Computed values

Compound	Space group	Case	Method	Remark	Result
HfO2	Pca21	Ta on Hf's site, in its lowest form at each charge	r²SCAN	not checked against measurements	relaxation volume in charge state 0 -1.7 Å3
wurtzite GaN	P63mc	K on Ga's site, in its lowest form at each charge	DD-r2SCAN	the spin is unsure; not checked against measurements	relaxation volume in charge state 0 15.1 Å3; biaxial strain coefficient of the formation energy, (001) plane, tensile strain positive, charge state q = 0 -312 meV/%; lowest slope of formation energy vs. tensile strain among defect orientations, uniaxial stress along [100], charge 0 -112 meV/%; dE_f/dε for uniaxial stress ∥ [100] (ε > 0 in tension, q = 0, max. over orientations) -102 meV/%
alpha-Al2O3	-	gallium substituting for aluminum, in its lowest form at each charge	HSEsol	not checked against measurements	relaxation volume in charge state +1 with the Fermi level at the valence band maximum 4.3 Å3; Ω_rel for q = +1 with EF at the conduction-band minimum 12.2 Å3
beta-Ga2O3	-	calcium substituting for gallium, in its lowest form at each charge	HSEsol	not checked against measurements	relaxation volume in charge state 0 10.7 Å3
beta-Si3N4	-	oxygen-vacancy pair (O_i–V_Si), in its lowest form at each charge	DD-r2SCAN	not checked against measurements	relaxation volume in charge state -3 with the Fermi level at the valence band maximum 7.9 Å3; Ω_rel for q = -3 with EF at the conduction-band minimum 1.2 Å3
diamond cubic Si	-	substitutional cobalt, in its lowest form at each charge	HSEsol	-	relaxation volume in charge state 0 -4.6 Å3; minimum dE_f/dε over defect orientations for biaxial tensile strain in the (001) plane, charge state 0 -17 meV/%; max. slope of formation energy vs. (001) biaxial tensile strain across orientational variants of the defect, charge 0 141 meV/%; lowest slope of formation energy vs. tensile strain among defect orientations, uniaxial stress along [110], charge 0 -8 meV/%; dE_f/dε for uniaxial stress ∥ [110] (ε > 0 in tension, q = 0, max. over orientations) 66 meV/%
Au	Fm-3m, #225	substitutional hafnium	RPBE	the same calculation in PBEsol missed its lab check	V_rel 2.4 Å3; strain derivative of the formation energy under tensile biaxial strain in the (111) plane -11 meV/%; strain derivative of the defect formation energy under uniaxial tension along [100] -1 meV/%
3C-SiC	-	iridium substituting for silicon, in its lowest form at each charge	HSE	not checked against measurements	relaxation volume in charge state 0 5.8 Å3; minimum dE_f/dε over defect orientations for biaxial tensile strain in the (001) plane, charge state 0 -138 meV/%; max. slope of formation energy vs. (001) biaxial tensile strain across orientational variants of the defect, charge 0 -58 meV/%; lowest slope of formation energy vs. tensile strain among defect orientations, uniaxial stress along [110], charge 0 -73 meV/%; dE_f/dε for uniaxial stress ∥ [110] (ε > 0 in tension, q = 0, max. over orientations) -31 meV/%
Hf1 O4 Zr1	Pc, #7	hydrogen-silicon pair (H_i–Si_Hf), an ordered alloy, in its lowest form at each charge	r²SCAN	not checked against measurements	relaxation volume in charge state -1 with the Fermi level at the valence band maximum 7.6 Å3; Ω_rel for q = -1 with EF at the conduction-band minimum 5.5 Å3; linear strain dependence of the formation energy under in-plane biaxial tension on (001), defect charge -1, Fermi level pinned at the valence band edge -164 meV/%; dE_f/dε (uniaxial stress ∥ [100], tensile ε > 0, q = -1, EF = E_VBM) -32 meV/%
cubic Y2O3	Ia-3	Ni on Y's site, in its lowest form at each charge	HSEsol	not checked against measurements	relaxation volume in charge state +1 with the Fermi level at the valence band maximum -19.2 Å3; Ω_rel for q = +1 with EF at the conduction-band minimum -14.9 Å3; linear strain dependence of the formation energy under in-plane biaxial tension on (001), defect charge +1, Fermi level pinned at the valence band edge 187 meV/%; dE_f/dε for uniaxial stress ∥ [110] (ε > 0 in tension, q = +1, EF = E_VBM, min. over orientations) 61 meV/%; maximum strain derivative of the defect formation energy over orientations, uniaxial tension along [110], charge state +1, Fermi level at the VBM 89 meV/%
O4 Si1 Zr1	I41/amd, #141	oxygen vacancy, in its lowest form at each charge	DD-r2SCAN	not checked against measurements	relaxation volume in charge state -1 with the Fermi level at the valence band maximum 0.5 Å3; Ω_rel for q = -1 with EF at the conduction-band minimum -3.8 Å3
α-quartz SiO2	P3221, #154	carbon-boron pair (C_Si–B_Si), in its lowest form at each charge	r²SCAN	the pair may not be bound; not checked against measurements	relaxation volume in charge state -1 with the Fermi level at the valence band maximum -42.1 Å3; Ω_rel for q = -1 with EF at the conduction-band minimum -57.0 Å3; linear strain dependence of the formation energy under in-plane biaxial tension on (001), defect charge -1, Fermi level pinned at the valence band edge 155 meV/%; dE_f/dε for uniaxial stress ∥ [100] (ε > 0 in tension, q = -1, EF = E_VBM, min. over orientations) 37 meV/%; maximum strain derivative of the defect formation energy over orientations, uniaxial tension along [100], charge state -1, Fermi level at the VBM 95 meV/%
PtSi	Pnma	Cu on Pt's site	GGA-PBEsol	the crystal distorts easily, so it may depend on the cell	Ω_rel (supercell size: 192 sites) -2.8 Å3; d_min(defect–Si) 2.39 angstrom; off-center displacement of the Cu defect atom 0.09 angstrom; Bader charge on the Cu point-defect atom -0.02 e
Al1 Rh1	Pm-3m, #221	H at a vacancy trap on the Rh sublattice, H next to 1 Rh and 4 Al	r²SCAN	rough, from a coarse k-mesh	V_rel -1.9 Å3
Si1 Ti1	Pnma, #62	silicon vacancy	r²SCAN	-	Ω_rel (supercell size: 96 sites) -3.4 Å3
C	Fd-3m	As on C's site next to N on C's site, in its lowest form at each charge	r²SCAN	-	relaxation volume in charge state 0 12.6 Å3; minimum dE_f/dε over defect orientations for biaxial tensile strain in the (001) plane, charge state 0 -777 meV/%; max. slope of formation energy vs. (001) biaxial tensile strain across orientational variants of the defect, charge 0 -351 meV/%; lowest slope of formation energy vs. tensile strain among defect orientations, uniaxial stress along [110], charge 0 -504 meV/%; dE_f/dε for uniaxial stress ∥ [110] (ε > 0 in tension, q = 0, max. over orientations) -93 meV/%
face-centered cubic Rh	-	substitutional tungsten	RPBE	the same calculation in PBEsol missed its lab check	V_rel 1.7 Å3; strain derivative of the formation energy under tensile biaxial strain in the (111) plane -38 meV/%; strain derivative of the defect formation energy under uniaxial tension along [100] -10 meV/%
rock-salt TiN	Fm-3m, #225	antimony substituting for titanium	RPBE	not checked against measurements	V_rel 9.6 Å3; strain derivative of the formation energy under tensile biaxial strain in the (001) plane -242 meV/%; strain derivative of the defect formation energy under uniaxial tension along [100] -99 meV/%
zinc-blende AlAs	F-43m, #216	interstitial oxygen atom, in the lowest form on its migration path	r²SCAN	a rival form or path lies close; not checked against measurements	relaxation volume in charge state -2 with the Fermi level at the valence band maximum 3.1 Å3; Ω_rel for q = -2 with EF at the conduction-band minimum 9.4 Å3
A-type La2O3	-	carbon substituting for lanthanum, in its lowest form at each charge	r²SCAN	not checked against measurements	relaxation volume in charge state +1 with the Fermi level at the valence band maximum 3.3 Å3; Ω_rel for q = +1 with EF at the conduction-band minimum 3.6 Å3; linear strain dependence of the formation energy under in-plane biaxial tension on (001), defect charge +1, Fermi level pinned at the valence band edge 217 meV/%; dE_f/dε for uniaxial stress ∥ [100] (ε > 0 in tension, q = +1, EF = E_VBM, min. over orientations) 41 meV/%; maximum strain derivative of the defect formation energy over orientations, uniaxial tension along [100], charge state +1, Fermi level at the VBM 41 meV/%
wurtzite AlN	P63mc, #186	vacancy-germanium pair (V_N–Ge_Al), in its lowest form at each charge	HSE	not checked against measurements	relaxation volume in charge state +1 with the Fermi level at the valence band maximum 0.9 Å3; Ω_rel for q = +1 with EF at the conduction-band minimum 7.9 Å3; linear strain dependence of the formation energy under in-plane biaxial tension on (001), defect charge +1, Fermi level pinned at the valence band edge 69 meV/%; dE_f/dε for uniaxial stress ∥ [100] (ε > 0 in tension, q = +1, EF = E_VBM, min. over orientations) 2 meV/%; maximum strain derivative of the defect formation energy over orientations, uniaxial tension along [100], charge state +1, Fermi level at the VBM 69 meV/%
Ni1 Si1	Pnma, #62	chromium substituting for silicon	r²SCAN	-	Ω_rel (supercell size: 192 sites) 2.7 Å3; d_min(defect–Ni) 2.41 angstrom; off-center displacement of the Cr defect atom 0.27 angstrom; Bader charge on the Cr point-defect atom 0.84 e; local magnetic moment of the Cr defect atom, positive when parallel to the cell's total moment 3.34 μB
Ga1 In1 O4 Zn1	P2/m, #10	vacancy-tin pair (V_Zn–Sn_In), with its cations ordered, in its lowest form at each charge	DD-r2SCAN	not checked against measurements	relaxation volume in charge state -1 with the Fermi level at the valence band maximum -3.2 Å3; Ω_rel for q = -1 with EF at the conduction-band minimum -6.9 Å3; linear strain dependence of the formation energy under in-plane biaxial tension on (001), defect charge -1, Fermi level pinned at the valence band edge -40 meV/%; dE_f/dε (uniaxial stress ∥ [100], tensile ε > 0, q = -1, EF = E_VBM) -10 meV/%
BN	F-43m	Mn on B's site, in its lowest form at each charge	DD-r2SCAN	not checked against measurements	relaxation volume in charge state -1 with the Fermi level at the valence band maximum 11.9 Å3; Ω_rel for q = -1 with EF at the conduction-band minimum 11.3 Å3; linear strain dependence of the formation energy under in-plane biaxial tension on (001), defect charge -1, Fermi level pinned at the valence band edge -477 meV/%; dE_f/dε (uniaxial stress ∥ [110], tensile ε > 0, q = -1, EF = E_VBM) -241 meV/%